- Mg3Ga8Al2Sn3P16 (space group P23): HSE06 computed band gap Eg 2.30 eV
- Y2Sc2C3 (space group I213): r²SCAN+rVV10 mean atomic volume 15.8 Å^3/atom
- Ni3Pd2Ga10 (space group R-3m): r2SCAN bulk elastic modulus 117 GPa
- Cu4ZnAl (space group Amm2), (100) facet: r2SCAN γ_surf 1.35 J/m2
- Ge31MoAsTe7Se24 (space group Cm): r²SCAN+rVV10 bulk elastic modulus 39 GPa
- MgHfAs2 (space group P-3m1), (01-12) facet: r2SCAN electron work function 4.28 eV
- LiMnCoSn (space group F-43m): r2SCAN mean atomic volume 14.3 Å^3/atom
- Nb10O23 (space group C2/m): r2SCAN formation energy from the elements -2.83 eV/atom